| Crystal | Symmetry | Theory | Result |
|---|---|---|---|
| monoclinic Mn1 S6 V2 | No. 12 | r2SCAN+rVV10 | single-crystal elastic constant C44 35.9 GPa; single-crystal elastic constant C55 35.1 GPa; single-crystal elastic constant C66 27.7 GPa; single-crystal elastic constant C15 17.6 GPa; single-crystal elastic constant C25 8.9 GPa; single-crystal elastic constant C35 30.1 GPa |
| rhombohedral Au3 F12 Y1 | No. 167 | r2SCAN | bandgap pressure coefficient αP 31.4 meV/GPa; calculated band-gap deformation potential dE_g/d ln V -1.41 eV; calculated dE_g^dir/d ln V -1.41 eV; K 45.0 GPa |
| tetragonal Fe2 Rh5 W1 | No. 139 | r2SCAN | shear modulus 129 GPa; Young's modulus (Y) 332 GPa; Poisson's ratio 0.28; density ρ 12.3 g/cm3; K 255 GPa; universal anisotropy factor AU 0.49 |
| orthorhombic Au1 Mg1 Sc1 Sn1 | No. 47 | r2SCAN | optical dielectric constant (real part, 633 nm) 0.69; dielectric loss factor ε″ at 633 nm wavelength 21 |
| orthorhombic Ga4 Ir1 Pd1 Sc2 | No. 38 | r2SCAN | single-crystal elastic constant C11 146 GPa; single-crystal elastic constant C12 118 GPa; single-crystal elastic constant C13 90.0 GPa; single-crystal elastic constant C22 208 GPa; single-crystal elastic constant C23 89.9 GPa; single-crystal elastic constant C33 204 GPa |
| monoclinic Ge1 K1 Rb1 S3 | No. 12 | r2SCAN+rVV10 shifted to the HSE06 gap | index of refraction for b-polarized light (589 nm) 1.94; RI at 589 nm (vibration direction 9° from a) 2.05; refractive index at 589 nm for light polarized nearly perpendicular to the ab plane 2.06 |
| trigonal Br6 Mg1 Na1 Np1 | No. 163 | r2SCAN+rVV10 | magnitude of the Np spin magnetic moment with spin-orbit coupling 3.63 μ_B; total spin moment (SOC included) 3.88 μB per formula unit |
| tetragonal As2 Cu1 Ge1 | No. 122 | r2SCAN | bulk modulus 76 GPa |